Simulation summary

Nb3Te(100) contact to hexagonal GaN(11-20) / r²SCAN+rVV10 with HSE06 band edges (remark: this method failed a lab check: a barrier's change between two metals on one substrate) / n-type SBH 1.15 eV / p-type SBH 2.05 eV
germanium replacing silicon at the interface between NiSi(101) and Si(111), 1.95·10¹⁴ at./cm² / DFT-HSE06 (remark: an idealized interface; the same calculation in r2SCAN failed its lab check) / electron Schottky barrier height 0.52 eV / φB,p 0.64 eV
F-43m ZnS(110) on I-42d CuAlS2(110) / r²SCAN+rVV10 / valence band lineup (ZnS measured from CuAlS2) -0.97 eV
SrO2(001)/NaI(100) interface / r²SCAN+rVV10 / work of separation (WoS) 0.28 J/m2 / d_min (film–substrate) 2.48 Å / interfacial dipole energy -0.38 eV
CaGa4O7(100) on ZnF2(101) / r²SCAN+rVV10 with HSE06 band edges / valence band lineup (CaGa4O7 measured from ZnF2) 1.78 eV / conduction band lineup (CaGa4O7 measured from ZnF2) 0.11 eV
Ir(111) bonded to molybdenum disilicide-type MoSi2(001) / r²SCAN+rVV10 (remark: this method failed its lab check) / interfacial cleavage energy 4.96 J/m2 / work of adhesion (capped at twice the metal surface energy) 4.96 J/m2 / θc 45 deg
CoAsS(010) on SrTiO3(100) / r²SCAN+rVV10 with HSE06 band edges / valence band lineup (CoAsS measured from SrTiO3) 0.53 eV / conduction band lineup (CoAsS measured from SrTiO3) -1.02 eV
cubic ZnS(110) on SiGe(110) / DFT-HSE06 (remark: not checked against measurements) / valence band lineup (ZnS measured from SiGe) -2.07 eV / conduction band lineup (ZnS measured from SiGe) 0.31 eV
Zr2Co on Ge(001) / r²SCAN with HSE06 band edges (remark: this method failed its lab check) / n-type SBH 0.43 eV / p-type SBH 0.22 eV
LaCuOSe(102)/LaYO3(100) interface / r²SCAN+rVV10 / work of separation (WoS) 1.11 J/m2 / d_min (film–substrate) 2.26 Å / interfacial dipole energy 0.53 eV
CeO2(110)/KTaO3(110) interface / r²SCAN+rVV10 / work of separation (WoS) 1.23 J/m2 / d_min (film–substrate) 2.40 Å / interfacial dipole energy -0.18 eV
SnSe(010) (Cmcm)/RuAs2(101) interface / r²SCAN+rVV10 / work of separation (WoS) 1.26 J/m2 / d_min (film–substrate) 2.67 Å / interfacial dipole energy -0.48 eV
film of Hf2Si on SiGe(110) / r²SCAN with HSE06 band edges / n-type SBH 0.56 eV / p-type SBH 0.47 eV
SnO2(100) on Sb2Se3(100) / r²SCAN+rVV10 with HSE06 band edges / valence band lineup (SnO2 measured from Sb2Se3) -2.66 eV / conduction band lineup (SnO2 measured from Sb2Se3) -1.14 eV
InP/In0.375Al0.1875Ga0.4375As heterostructure (substrate: InP(001)) / HSE06 + SOC / conduction band lineup (In0.375Al0.1875Ga0.4375As measured from InP) -0.063 eV / valence band lineup (InP measured from In0.375Al0.1875Ga0.4375As) -0.395 eV / calculated band gap Eg of InP 1.384 eV / calculated band gap Eg of In0.375Al0.1875Ga0.4375As 0.926 eV
P-6m2 WN(10-10) on Pbca PdSe2(001) / r²SCAN+rVV10 (remark: this method failed a lab check: work of separation) / work of separation (WoS) 0.72 J/m2